DFT results

formula & space group & case & functional & remark & result \\
\hline
monoclinic MnAt2 & C2/m, No. 12 & neutral Li interstitial (Li_i), 36-atom cell, At-rich & PBEsol & doubtful: it includes the strain energy of another functional's geometry & energy of formation -0.46 eV \\
L12 Pt3Cr & Pm-3m, No. 221 & In atom occupying a Cr lattice site (In_Cr), 1 in 8 & PET-OMat-S (machine-learned potential) & - & ΔE_sub -0.26 eV \\
monoclinic Ga2In2BAs5 & Cm, No. 8 & Te atom occupying an As lattice site (Te_As) (site 2 of 5), 1 in 15 & HSE06 & - & ΔE_sub 1.09 eV \\
(0001)-oriented D024 Pt3Zr surface & - & 16.2 Å film & r2SCAN & - & mean nearest-neighbour distance 2.797 Å; z_max − z_min of the slab's atomic positions 13.87 Å; minimum atomic pair distance r_min 2.766 Å \\